First-principles data

When one H2 molecule on free-standing graphene with a trivacancy is calculated with r2SCAN+rVV10 (remark: r2SCAN+rVV10 missed its lab check on the few such cases measured; bonds of the sheet break open; one such state, which may not be the lowest), the dissociative chemisorption energy with respect to the gas-phase reference is -3.36 eV.